Computed values

amorphous SiO2 with 4.1 OH per nm², band of the bend of OH bonded to Si (mixed with the rock of CH3 bonded to N; the higher in wavenumber of 2 such; one mode per cell) at the reacting site after the step O-H* + SiMe3(NMe2) → O-SiMe2(NMe2)* + CH4, 1.5 nm² cell by r²SCAN+rVV10 (remark: one small patch, and a learned potential made the glass; noisy force constants; the product may have lower forms) → relative contribution of the named vibration to the band 53 %
Si(100)-(2×1) surface made up of H–Si–Si–OH dimers with all OH groups on one side of the row, band of the rock of CH3 bonded to Si (mixed with the antisymmetric Si-C stretch of CH3 bonded to Si; the 3rd highest in wavenumber of 3 such; 3 modes per cell) at the reacting site after the step O-H* + SiMe3(NMe2) → O-SiMe3* + HNMe2, 1.2 nm² cell by r²SCAN+rVV10 (remark: the product may have lower forms) → relative contribution of the named vibration to the band 71 %